{"formula": "RbLi(BH4)2", "sg": "Cmc2_1", "xc": "r²SCAN", "remark": "has imaginary modes", "softest phonon mode frequency (negative if unstable) [1/cm]": -77, "maximum phonon wavenumber [1/cm]": 2473, "maximum longitudinal phonon frequency at the Gamma point [1/cm]": 2467}
{"formula": "C5H8AgBrN2", "sg": "C2/m", "xc": "r2SCAN+rVV10", "remark": "has imaginary modes", "softest phonon mode frequency (negative if unstable) [1/cm]": -95, "maximum phonon wavenumber [1/cm]": 3234}
{"formula": "Cs3FeS3", "sg": "Cmce", "xc": "r2SCAN+rVV10", "remark": "has imaginary modes", "softest phonon mode frequency (negative if unstable) [1/cm]": -10, "maximum phonon wavenumber [1/cm]": 370, "maximum longitudinal phonon frequency at the Gamma point [1/cm]": 370}
{"formula": "Sr3Sn2MoO9", "sg": "C2/m", "xc": "r2SCAN+U", "remark": "has imaginary modes", "softest phonon mode frequency (negative if unstable) [1/cm]": -140, "maximum phonon wavenumber [1/cm]": 841}
{"formula": "Remeika phase La3Ru4Sn13", "xc": "r²SCAN", "remark": "has imaginary modes", "softest phonon mode frequency (negative if unstable) [1/cm]": -29, "maximum phonon wavenumber [1/cm]": 227}
{"formula": "CoCl2·2H2O", "sg": "C2/m", "xc": "r2SCAN+U+rVV10", "remark": "has imaginary modes", "softest phonon mode frequency (negative if unstable) [1/cm]": -25, "maximum phonon wavenumber [1/cm]": 3672, "maximum longitudinal phonon frequency at the Gamma point [1/cm]": 3672}
{"formula": "CuMnF6", "sg": "R-3", "xc": "r2SCAN+U", "remark": "has imaginary modes", "softest phonon mode frequency (negative if unstable) [1/cm]": -68, "maximum phonon wavenumber [1/cm]": 705}
{"formula": "FrU(PO4)2", "sg": "P-3m1", "xc": "r2SCAN+U", "remark": "has imaginary modes", "softest phonon mode frequency (negative if unstable) [1/cm]": -63, "maximum phonon wavenumber [1/cm]": 1265}